BaCaPt (I4/mmm, no. 139)
functional: PBE
net magnetic moment μ: 0.00 μB per atom

O7Sn3Tl2 (P-1, no. 2)
functional: DD-r²SCANH with spin-orbit coupling
energy by which the lowest direct gap exceeds the band gap with the DD-r2SCANH functional: 0.14 eV

10^18.8 cm⁻³ Be-doped CuGaSe2 from growth at 650 °C, Cu share 1 and anion share 1
functional: HSE (33% exact exchange) defect energies with mass action
log10 of the hole concentration in cm⁻³: 19.15
log10 of the compensating charge density in e/cm³: 16.75
chemical potential excess over saturation: -0.336 eV

C2LiNa3O6 (C2/m, no. 12)
functional: r2SCAN
ionisation energy of a hydrogen-like donor: 221.38 meV
effective Bohr radius of a hydrogenic donor: 4.1 Å
ε_static (point-charge screening): 9.5

GaSe, doped with 10^16.5 cm⁻³ Mg, grown at 900 °C with anion share 0
functional: VASP (PBEsol with hybrid band edges)
remark: an upper limit
log10 of the hole concentration in cm⁻³: 0.0000

GeS2 (P42/nmc, no. 137)
functional: r²SCAN+rVV10
net magnetic moment μ: 0.00 μB per atom

zircon-type AsO4Sc
functional: r2SCAN
volume per atom: 11.5 Å³/atom

aluminum-doped 4H-SiC with a doping concentration of 10^20.5 cm⁻³, annealed at 1200 °C after growth at 2200 °C, an anion share of 0.5 and a hydrogen pressure of 10^−1 bar
functional: VASP (PBEsol with hybrid band edges)
remark: hydrogen from H2 or its compound with the anion, whichever gives it the lower chemical potential; in holes, at the solubility limit
doping limit in cm⁻³ (log10): 17.60

O5Tl4U (I4/m, no. 87)
functional: r2SCAN
net magnetic moment μ: 0.00 μB per atom

SnTh2(0001) surface (P63/mmc, no. 194)
functional: PBE
work function Φ: 3.11 eV

CuGaO2, doped with 10^20.45 cm⁻³ Mg, grown at 950 °C with anion share 1 and copper share 1
functional: our DFT code (r²SCAN)
log10 of the hole concentration in cm⁻³: 19.93
log10 concentration at the solubility limit (at./cm³): 21.46
chemical potential excess over saturation: -0.477 eV

CsLaO2 (P-3m1)
functional: r2SCAN
formation enthalpy: -2.71 eV per atom